Ag5Zn3 [Amm2, orthorhombic] by PET-OMAD-S (machine-learned potential) (remark: doubtful: the cell and its end members may not have kept one structure) -> mixing enthalpy (reference states: Zn and Ag, both in space group P63/mmc) -61.51 meV per atom